| compound | symmetry | case | functional | remark | result |
|---|---|---|---|---|---|
| reaction Ni(acac)2* → Ni(acac)* + acac* on Ni/Si-terminated NiSi(111) precovered with 3.9 CH3 per nm² | - | 1.54 nm² cell, acac: acetylacetonate | harmonic transition-state theory on RPBE//rev-vdW-DF2 | the path may rise further; a lower path may have been missed; only an estimate, as no saddle converged; may be too fast, as any rise to the separated fragments isn't counted; DFT didn't follow the whole path; the reactant is unbound in this method, so this means little | log10 of the forward rate constant in s⁻¹ at 200 °C 9.7; log10 of the forward rate constant in s⁻¹ at 300 °C 10.4; log10 of the forward rate constant in s⁻¹ at 400 °C 10.8 |
| alpha-alumina | R-3c, no. 167 | interstitial Mo atom, net spin 1 μB at charge +1 and 0 μB at charge 0 | DD-r2SCAN | such barriers missed their lab check, and real ones can be far lower | classical electron capture barrier at charge +1 from the configuration coordinate diagram 0.68 eV; Marcus barrier for electron capture in charge state +1 0.65 eV |
| O/Ru(0001) at θ = 1/4 ML, hcp hollow sites, (2×2) | - | band of the skeletal bend at C bonded to three C and Pt (mixed with the skeletal bend at Pt bonded to seven C and two Ru; skeletal bend at CH bonded to two C and Pt; the lower in wavenumber of 2 such; one mode per cell) at the reacting site after the step Pt(MeCp)Me3 → Pt(MeCp)Me2* + Me*, 1.0 nm² cell | r2SCAN+rVV10 | such values missed their lab check in r2SCAN+rVV10; the product may have lower forms | harmonic normal-mode frequency 331 1/cm; harmonic vibrational frequency upon H-to-D isotopic substitution 286 1/cm |
| bare Ta(110) | - | ordered monolayer of the carboxylic acid C7HF5O2 (R-COOH → RCOO* + ½ H2, R = pentafluorophenyl), 3.72 molecules per nm², 2 per cell | r2SCAN+rVV10 on rev-vdW-DF2 geometries | this kind of calculation missed its lab check; such changes were mostly too negative; a carboxylate has bent over, and binds through its carbon too | overlayer-induced change in work function ΔW -0.09 eV |
| Si(110) with one H on each top Si atom | - | etch step (*Si)(*SiH)2Si(OH) + OH(g) → Si-O-Si, with the radical bridging the two atoms whose bond has parted (OH• breaking the Si-Si chain bond), 1.25 nm² cell | r2SCAN+rVV10 | not checked against measurements | reaction energy relative to the separated reactants -2.11 eV |
| monoclinic zirconia | P2$_{1}$/c, no. 14 | O-site S, charge -1, spin 1/2, on the O site with 3 Zr at a mean 2.09 Å, about C1 symmetry, nucleus: Zr with 7 O at 2.06 to 2.30 Å, 5.63 Å from the atom with the most spin | HSE06 | - | spin-up minus spin-down electron count in the atom's Voronoi cell 0.005 electrons; s contribution to the site's PAW-sphere spin magnetisation 0.001 electrons; integrated d spin density inside the atomic PAW sphere 0.004 electrons |
| the gas-phase abstraction Ta(N(CH3)2)5 + H → Ta(CH3NCH2)(N(CH3)2)4 + H2 | - | - | PW6B95-D3(BJ)//ωB97X-D3(BJ) | the same calculation in ωB97M-V missed its lab check on transition metals' reaction enthalpies | molar reaction enthalpy Δ$_{r}$H at T = 298 K -74.9 kJ mol⁻¹ |
| monoclinic hafnium oxide | - | Li–Si complex ($\mathrm{Li_{i}}$–$\mathrm{Si_{Hf}}$), charge 0, spin 1/2, about C1 symmetry, nucleus: Hf with 7 O at 2.04 to 2.24 Å, 3.37 Å from the atom with the most spin | HSE06 | this charge is never the stable one | spin-up minus spin-down electron count in the atom's Voronoi cell 0.008 electrons; l = 1 component of the spin population in the atom's PAW sphere 0.001 electrons; integrated d spin density inside the atomic PAW sphere 0.008 electrons |
| low quartz (silica) | - | Al–Al complex ($\mathrm{Al_{Si}}$–$\mathrm{Al_{Si}}$), in its lowest form at each charge | HSEsol | not checked against measurements | charge-state +1 relaxation volume, Fermi level pinned to the valence band edge 18.9 Å^3; ΔV$_{rel}$ (q = +1, E$_{F}$ = E$_{C}$) 35.5 Å^3 |
| the gas-phase ligand exchange GeH3Cl + SiH4 → GeH4 + SiH3Cl | - | - | transition-state theory with Eckart tunneling on ωB97M-V//ωB97X-D3(BJ) | not checked against measurements | base-10 logarithm of the limiting high-pressure rate constant k$_{∞}$ in cm³ molecule⁻¹ s⁻¹ at 100 °C -38.1; base-10 logarithm of the limiting high-pressure rate constant k$_{∞}$ in cm³ molecule⁻¹ s⁻¹ at 200 °C -32.6; base-10 logarithm of the limiting high-pressure rate constant k$_{∞}$ in cm³ molecule⁻¹ s⁻¹ at 300 °C -28.9; base-10 logarithm of the limiting high-pressure rate constant k$_{∞}$ in cm³ molecule⁻¹ s⁻¹ at 400 °C -26.3 |
| otherwise unpassivated InP(110) surface | - | reaction H2(g) + Cl* → H* + HCl(g) (exchange with a surface group; the molecule's H atom bonds to the surface group's Cl atom, and the rest of the molecule stays on the surface) at a surface In atom, a neighbouring P bears H, 1.47 nm² cell | r2SCAN+rVV10 | that state lies past the path's highest saddle | zero-point correction to E$_{ads}$ before reaction 0.07 eV |
| the reaction N2O* → NO* + N* on Ir(111) precovered with 2.9 CH2CHCH2 per nm² | - | 1.03 nm² cell | harmonic transition-state theory on r2SCAN+rVV10//rev-vdW-DF2 | the same calculation in rev-vdW-DF2 missed its lab check on clean surfaces' barriers; the barrier may be far too high, as the path may not begin at the reactant's lowest pose | log10 of the forward rate constant in s⁻¹ at 200 °C 4.7; log10 of the forward rate constant in s⁻¹ at 300 °C 6.1; log10 of the forward rate constant in s⁻¹ at 400 °C 7.1; lg(k$_{rev}$/s⁻¹) at 300 °C, site-normalised, unit coverages -4.0; log10(reaction probability per collision from the gas) at 300 °C, site blocking by the layer ignored -0.2 |
| β-Si$_{3}$N$_{4}$(0001) terminated with 6.0 NH$_{2}$ and 6.0 NH groups per nm² | - | reaction N-H* + N-Ti(NMe2)3* → (N)2Ti(NMe2)2* + HNMe2 (later ligand exchange; following N-H* + Ti(NMe2)4 → N-Ti(NMe2)3* + HNMe2; the grafted Ti is bonded to one NH of the surface), 1.50 nm² cell | transition-state theory on rev-vdW-DF2//r2SCAN+rVV10 | r2SCAN+rVV10 missed its lab check on barriers; may be largely strain | barrier-crossing rate constant at 100 °C expressed as log10(k/s⁻¹) -0.8; barrier-crossing rate constant at 200 °C expressed as log10(k/s⁻¹) 2.1; barrier-crossing rate constant at 300 °C expressed as log10(k/s⁻¹) 3.9; barrier-crossing rate constant at 400 °C expressed as log10(k/s⁻¹) 5.3 |
| Ge(110), with one H on each top Ge atom, after adsorbing 2.2 HCl per nm² | - | 1.36 nm² cell | r2SCAN+rVV10 | a rebuilt layer, which a real surface needn't reach | average Bader charge, before surface modification, on surface Ge atoms that receive 1 added Cl 0.31 e; post-modification mean Bader charge of surface Ge bound to 1 added Cl 0.44 e; initial mean bond distance to back-bonded Ge neighbors, intact bonds, for surface Ge that takes up 1 added Cl 2.433 Å; mean Ge–Ge back-bond length after modification, intact back bonds of surface Ge bonded to 1 added Cl 2.433 Å |
| gas-phase dissociative ionization e⁻ + CoCp(CO)(NMe3) → CoCp(NMe3)⁺ + CO + 2 e⁻ | - | - | PBE0-D3(BJ)//ωB97X-D3(BJ) | not checked against measurements; a ground state's spin is unsure | E$_{th}$ (thermochemical, 0 K) 6.78 eV |
| clean (001) surface of GaAs in the β2(2×4) structure | - | neutral S atom on As's site, 2.55 nm² cell | r2SCAN+rVV10 | includes a rearrangement of the surface; the reference has a trapped carrier, so it depends on that one's depth | mean length of the S atom's bonds to the host (in the third atomic layer (a threefold site next to one anion)) 2.25 Å |